{"compound": "Σ9 (114)[1-10] symmetric tilt grain boundary in bcc Mo", "system": "loading along the GB normal at 0 K, no Poisson relaxation, 36-site bicrystal cell, narrowest dimension 4.5 Å, GB separation 14 Å, cutoff 520 eV, strain from clean bicrystal length L0, σ > 0 in tension", "method": "r2SCAN meta-GGA", "remark": "not fully relaxed", "normal stress σn (ε = 12.75%) [GPa]": 18.9, "normal stress σn (ε = 13.5%) [GPa]": 17.3, "normal stress σn (ε = 15%) [GPa]": 14.6}